Computed values

| compound | case | functional | remark | ΔE_des [eV] |
|---|---|---|---|---|
| otherwise unpassivated InAs(110) surface | reaction C2H5* → C2H5(g) (desorption of a radical) at a surface In atom, one As neighbor left uncapped, A_cell = 1.57 nm² | rev-vdW-DF2//r²SCAN+rVV10 | not checked against measurements | 0.93 |
| otherwise H-covered AlN(000-1) | reaction C2H5* → C2H5(g) (desorption of a radical) at a surface N atom, H on three top atoms in four, a neighbouring N bears H, 1.00 nm² cell | HSE06-D3(BJ)//r²SCAN+rVV10 | not checked against measurements | 3.84 |
| otherwise clean GaAs(001)-c(4×4)α | reaction Cl* → Cl(g) (desorption of a radical) at a surface Ga atom, a neighbouring As bears nothing, the dimer is the middle one of its block, 1.28 nm² cell | RPBE//r²SCAN+rVV10 | not checked against measurements | 2.92 |